Computed values

Task: estimate the r²SCAN result for Hf3Pt2AuZn3 in P-62m.
Answer: average net Bader charge per Hf atom 1.80 e, average net Bader charge per Pt atom -2.04 e, average net Bader charge per Au atom -1.40 e and average net Bader charge per Zn atom 0.02 e